First-principles data

When a free-standing (101̄0) nanofilm (thickness 0.71 nm) of Ta₂N (P3̄m1, trigonal) (8 atomic layers, both faces Ta-terminated and cut 0.89 Å above the next Ta layer) is calculated with DFT (r2SCAN) (remark: magnetic here, unlike the bulk, perhaps spuriously; functionals differ widely on its moments), the N(E_F) is 0.597 states/(eV atom). We ran r2SCAN+rVV10//rev-vdW-DF2 on the conversion of surface-bound CH₃CH₂OH to surface-bound CH₃CH₂O and one H adatom on Rh(111) with acac preadsorbed at an areal density of 1.9 nm⁻² (1.57 nm² cell, acac: acetylacetonate) (remark: the same calculation in rev-vdW-DF2 missed its lab check on clean surfaces' barriers; the barrier may be too high, as the path starts above the reactants' lowest state; the slab's lower magnetic state isn't used) and found that its barrier height from the adsorbed reactant to the transition state is 1.05 eV and its reverse E_a relative to isolated adsorbed products is 0.99 eV. When O-deficient site (V_O) with added H close to the a-HfO₂/a-SiO₂ interface (5.5 Å into the amorphous SiO2 from interface 1) is calculated with HISS (remark: one site in one model; the passivant doesn't stay bonded at the defect; its depth differs with its charge; the same calculation in HSE06 missed its lab check), the E_t − E_v (+1/-1), a-HfO₂ is 4.32 eV. When the reaction Ge-Se + HF → Ge-F + H-Se of one molecule with one Ge-Se bond in amorphous GeSe (at one 2.55 Å bond picked for a low transition state, with the attacked Ge bonded to 2 Se, and the leaving Se to 2 Ge at an angle of 107° to the bond, at the transition state) is calculated with r2SCAN+rVV10 (remark: a learned potential made the glass; the attacked bond doesn't fully break), the Bader charge on Ge at the site of attack is 0.88 e, the atoms-in-molecules (AIM) net charge of the leaving selenium is -0.50 e, the Bader effective charge of the F atom originating from the molecule is -0.76 e and the AIM charge on the hydrogen atom being transferred is 0.38 e. We ran r2SCAN ΔSCF on HSE06 geometries on an O atom (bonded to 1 Zr at 1.90 Å and 1 Hf at 1.96 Å with an angle of 155°; 3.6 Å from the defect's centre; 1.3 Å into the amorphous Hf0.5Zr0.5O2 from the interface) at an O vacancy (charge 0; 2.7 Å into the amorphous Hf0.5Zr0.5O2 from the interface) in a stack of amorphous SiO₂ with an amorphous Hf₀.₅Zr₀.₅O₂ overlayer (remark: atoms' shifts narrowly missed their lab check; one small model of the interface) and found that its O 1s chemical shift from the average binding energy in the bulk-like region of the amorphous Hf₀.₅Zr₀.₅O₂ in the absence of the defect is -0.20 eV. When a C atom (in CH3AlCl; bonded to 3 H and Al) of the adsorbed product of the step O-H* + AlMe2Cl → O-AlMeCl* + CH4 on hydroxylated monoclinic HfO2(001), with 7.6 bridging OH per nm² (coverage 0.95 per nm²) is calculated with r2SCAN ΔSCF on r2SCAN+rVV10 geometries (remark: not checked against measurements; the product may have lower forms), the C 1s core-level shift with respect to C bound to 3 H and Al in gaseous dimethylaluminum chloride is -1.84 eV, the ΔE_i of the C 1s level w.r.t. C bonded to 3 H and Al in gaseous AlMe2Cl is -0.88 eV and the final-state (screening) contribution to the C 1s core-level shift relative to C bonded to 3 H and Al in gaseous AlMe2Cl is -0.96 eV. We ran rev-vdW-DF2 on the band of the Sn-O stretch of OH bonded to Sn (one mode per cell) at the reacting site after the step Sn-O-H* + HfCl4 → Sn-O-HfCl3* + HCl (earlier: SnCl4 binds at O-H and loses Cl as HCl, then H2O replaces the grafted group's Cl with OH, releasing HCl (three times)) on α-cristobalite SiO₂(101) with a single-silanol density of 4.9 nm⁻² (1.6 nm² cell) (remark: the product may have lower forms) and found that its average bond length for the stretching mode is 1.973 angstrom. We ran HSE06 on r2SCAN geometries on Ti_Ga at an (a+c)-type threading mixed dislocation in GaN (P6₃mc, hexagonal) (Burgers vector 1/3⟨11-23⟩, line along [0001], glide plane (1-100), lowest core structure found, one defect per 10.4 Å of line) (remark: the same calculation in r2SCAN missed its lab check in Si; may not be converged with the cell's size) and found that its defect–dislocation interaction energy at defect charge q = +1, with attraction counted as positive is 1.00 eV. When a Ga atom (bonded to 4 O at 1.79 to 1.92 Å) in a-In–Ga–Zn–O with cation ratio In:Ga:Zn = 1:1:2 (defect-free, quenched sample 7) is calculated with LAK on r2SCAN geometries (remark: such values missed their lab check; a learned potential made the glass), the ⁷¹Ga C_Q is 27.0 MHz. We ran RPBE on r2SCAN geometries on interstitial Re in NiSi2 (Fm-3m) (remark: not checked against measurements) and found that its E_sol(Re) vs. bulk Re is 0.82 eV. We ran rev-vdW-DF2 on the band of the O-H stretch of OH bonded to Si (one mode per cell) at the reacting site after the step H2O(g) → OH* + H* (at the two atoms of one dimer (bare Si and bare Ge)) on Si(001)-(2×1):H surface (termination intact outside the sites involved) (2.4 nm² cell) (remark: the product may have lower forms) and found that its harmonic vibrational frequency is 3673 cm-1. When the band of the wag of CH2 bonded to two C (2 modes per cell) at the reacting site after the step Ru(EtCp)2 → C14H17Ru* + H* (Ru(EtCp)2 dissociates at a C-H bond of an ethyl's CH3) on Ir(111) covered by a quarter monolayer of fcc-hollow O in a (2×2) structure (1.0 nm² cell) is calculated with r2SCAN+rVV10 (remark: such values missed their lab check in r2SCAN+rVV10; the product may have lower forms), the harmonic frequency ω of the band's lowest-frequency mode is 1299 cm-1 and the highest harmonic frequency in the band is 1325 cm-1. We ran ωB97M-V/SMD//B3LYP-D4 with no outer waters on [Sb(C₄H₄O₆)(OH)₄]⁻ in aqueous solution (octahedral, singlet, ligand bound by 1 alcohol O and 1 carboxyl O, protonated at alcohol O and carboxyl O; ligand, in any protonation state: L-tartrate) and found that its Wiberg bond order from Sb to the ligand's alcohol O is 0.54, its Wiberg bond order of the Sb–O(carboxyl) bond is 0.40, its minimum Sb–OH Wiberg bond order is 0.55 and its highest Wiberg bond index (WBI) between Sb and a hydroxide ligand is 0.62. We ran PBE0-D3(BJ)/SMD//B3LYP-D4 on borosilicate glass Si-O scission by H₂PO₄⁻ (aqueous, cluster model Si(OH)₃-OB(OH)₂) (3 further explicit waters, etchant at 1 mol/L, associative path) (remark: this method missed its lab check; the change with temperature is unreliable) and found that its log10 of the reaction rate per bond in 1/s from the Eyring equation at 80 °C with 1 M etchant is 4.3 and its log10 of the reaction rate per bond in 1/s from the Eyring equation at 160 °C with 1 M etchant is 3.9. When Sb replacing Mg in MgO (charge -1, no free-carrier scattering, 1e20 defects/cm³) is calculated with HSE06 (partly with r2SCAN force constants) + T-matrix and Boltzmann transport (remark: the same calculation in r2SCAN missed its lab check on dopants that give free carriers; the defect's scattering is probably a little low), the avg. phonon-defect relaxation rate 1/τ_def (f = 2 THz) is 740 ns⁻¹, the avg. phonon-defect relaxation rate 1/τ_def (f = 3 THz) is 720 ns⁻¹, the avg. phonon-defect relaxation rate 1/τ_def (f = 4 THz) is 450 ns⁻¹, the avg. phonon-defect relaxation rate 1/τ_def (f = 6 THz) is 360 ns⁻¹, the avg. phonon-defect relaxation rate 1/τ_def (f = 8 THz) is 260 ns⁻¹ and the avg. phonon-defect relaxation rate 1/τ_def (f = 12 THz) is 290 ns⁻¹. When antimony impurity at the (101̄2)[12̄10] symmetric tilt boundary in hexagonal close-packed ruthenium (substituting for Ru 1.3 Å from the boundary plane, one solute atom per 0.69 nm²) is calculated with DFT (r2SCAN) (remark: this method missed its lab check), the ΔE_seg (bulk Ru substitutional reference, negative = exothermic segregation) is -0.20 eV.